Calculated properties

We ran hybrid DFT (HSE06) on the (100) surface of La6BO6N3 [Cmcm] (La6BO6N3-terminated, with La6BO6N3 beneath, from the bulk band edges) and found that its conduction band minimum below the vacuum level is 1.54 eV.

When the (103) surface of BiY2O2 [I4/mmm] (O-terminated, with Y2Bi beneath) is calculated with DFT (r2SCAN), the mean of the two principal surface stresses (tension positive) is 1.9 N/m.